tetragonal Ca2CeWS6 (P4/mmm, tetragonal) / PBEsol / computed energy gap 0.00 eV
orthorhombic Au4In7Sb (Amm2, orthorhombic), uniaxially strained by +3% along [010], zero transverse strain / PBEsol (remark: doubtful) / mean density of states in a window of roughly ±0.4 eV centred on E_F 0.337 states/eV per atom